Cl2 Cs1 (I4/mmm, tetragonal)
functional: r2SCAN+rVV10 shifted to the HSE06 gap
long-wavelength refractive index: 1.91
ε_inf: 3.66
refractive index at 589 nm: 2.10
optical anisotropy Δn in the long-wavelength limit: 0.896
birefringence at 589 nm: 1.294
energy at which direct absorption first reaches 1 per micrometre: 3.23 eV

Ca1 Cu1 O6 Se2 (C2/c, monoclinic)
functional: r²SCAN
net spin moment: 0.0 Bohr magnetons per atom

F2 K1 N1 O1 (Pnma, orthorhombic)
functional: r²SCAN
b-axis hole effective mass: 13 m₀
hole eff. mass (c direction): 18 m₀

Ga3 Ge2 Mg3 Zn1 (P-62m, hexagonal)
functional: r²SCAN
DOS at E_F: 0.29 per eV per atom

Mg1 Mo2 O10 P2 (P1, triclinic)
functional: r2SCAN+U
ΔH_f: -2.3 eV atom⁻¹

Au2 In2 Pd3 (R-3m, rhombohedral)
functional: r²SCAN
calculated E_g^SOC: 0.00 eV

Li2Ta2O3F6 (P3121)
functional: r²SCAN
bulk modulus: 48 GPa

Ca1 Mn1 P1 Zn1 (P4/nmm, tetragonal)
functional: r²SCAN
slope of ln(magnetic moment) vs. ln(volume): 0.55
modulus of hydrostatic compression: 49.3 GPa

Ce2 Se6 Tl3 Y1 (C2/m, monoclinic)
functional: r2SCAN+rVV10
average partial charge on thallium by Bader partitioning: 0.56 e
average partial charge on cerium by Bader partitioning: 1.79 e
average partial charge on yttrium by Bader partitioning: 1.95 e
average partial charge on selenium by Bader partitioning: -1.20 e

Ag5 Zn6 (Immm, orthorhombic)
functional: r²SCAN
number of electrons in occupied 4d states per Ag atom: 9.9
DOS-weighted average of E − E_F over occupied Ag 4d states: -5.42 eV
number of electrons in occupied 3d states per Zn atom: 10
DOS-weighted average of E − E_F over occupied Zn 3d states: -7.77 eV

La2 O5 Si1 (P21/c, monoclinic)
functional: r²SCAN
average Bader volume of La: 19.0 Å³
average Bader volume of Si: 2.9 Å³
average Bader volume of O: 15.4 Å³

SrMnSbF (P4/nmm)
functional: r²SCAN
V_zz at the Sr nucleus: 2.89 ×10²¹ V/m²
asymmetry parameter η of the Sr EFG tensor: 0.00
Sr NQCC (absolute value): 21.3 MHz
highest-frequency Sr NQR line: 3.55 MHz
V_zz at the Mn nucleus: 0.98 ×10²¹ V/m²
asymmetry parameter η of the Mn EFG tensor: 0.00

Lu1 P1 Se4 (P-1, triclinic)
functional: r2SCAN+rVV10
number of electrons in occupied 5d states per Lu atom: 1.8
number of electrons in occupied 4f states per Lu atom: 14
occupied Lu 4f band center relative to the valence band maximum: -4.51 eV
number of electrons in occupied 3p states per P atom: 2.9
number of electrons in occupied 4p states per Se atom: 4.4
occupied Se 4p band center relative to the valence band maximum: -2.33 eV

O8 P2 Sc1 Tl3 (P-3m1, trigonal)
functional: r²SCAN
hole effective mass in the ab plane: 6.6 m₀
hole eff. mass (c direction): 3.8 m₀

S2 Sn1 Ti1 (P3m1, trigonal)
functional: r2SCAN+rVV10
electronic density of states N(E_F) with SO coupling: 0.59 per eV per atom

B7 Cr1 Hf3 (Cmcm, orthorhombic)
functional: r²SCAN
Hf 5d PDOS at E_F (states/eV/Hf atom): 0.25
Cr 3d PDOS at E_F (states/eV/Cr atom): 0.55
B 2p PDOS at E_F (states/eV/B atom): 0.046

Cr2 Te4 V1 (Cm, monoclinic)
functional: r²SCAN
average Bader volume of Cr: 12.8 Å³
average Bader volume of V: 12.5 Å³
average Bader volume of Te: 34.1 Å³

In2 Mg1 Te4 (R-3m, rhombohedral)
functional: r2SCAN+rVV10
average Bader volume of Mg: 6.6 Å³
average Bader volume of In: 24.7 Å³
average Bader volume of Te: 45.7 Å³

C4H4AgF4N2NbO (Cmce, orthorhombic)
functional: HSE06
calculated direct band gap: 2.77 eV
calculated E_g^SOC: 2.75 eV

ScS (P63/mmc)
functional: r²SCAN
ħω_p: 3.89 eV
√⟨v_F²⟩: 4.39 ×10⁵ m/s
ρ·λ: 15.2 ×10⁻¹⁶ Ω m²
smallest intraband plasma frequency: 3.49 eV
maximum plasma frequency: 4.58 eV
product of resistivity and electron mean free path along the most favourable axis: 10.8 ×10⁻¹⁶ Ω m²

Ag2 Cu3 Sr1 (P6/mmm, hexagonal)
functional: r²SCAN
ΔH_f: 0.0 eV atom⁻¹

Sr8PdPtAu2 (P2/m)
functional: r²SCAN
average partial charge on strontium by Bader partitioning: 1.15 e
average partial charge on palladium by Bader partitioning: -2.30 e
average partial charge on platinum by Bader partitioning: -2.43 e
average partial charge on gold by Bader partitioning: -2.22 e

Ba1 Cu2 S4 Sn1 (C2, monoclinic)
functional: r²SCAN
number of electrons in occupied 5p states per Ba atom: 6.0
occupied Ba 5p band center relative to the valence band maximum: -12.98 eV
number of electrons in occupied 3d states per Cu atom: 9.7
occupied Cu 3d band center relative to the valence band maximum: -1.70 eV
number of electrons in occupied 5s states per Sn atom: 1.2
occupied Sn 5s band center relative to the valence band maximum: -8.90 eV

Be1 Cl1 I1 (C2/m, monoclinic)
functional: r2SCAN+rVV10 shifted to the HSE06 gap
long-wavelength refractive index: 1.83
ε_inf: 3.36
refractive index at 589 nm: 1.87
optical anisotropy Δn in the long-wavelength limit: 0.130
birefringence at 589 nm: 0.145
Abbe's number: 35